Si, gallium–vacancy pair (Ga$_\text{Si}$–V$_\text{Si}$), charge -1, spin 1, about C3v symmetry, nucleus: Si with 4 Si at 2.35 to 2.37 Å, 2.37 Å from the atom with the most spin, mean of 6 alike | DD-PBE0 on HSE06 geometries (remark: the isotropic part lacks core polarization) | ²⁹Si isotropic hyperfine coupling constant: -8.17 MHz | b(²⁹Si) (A∥ = a + 2b): -2.20 MHz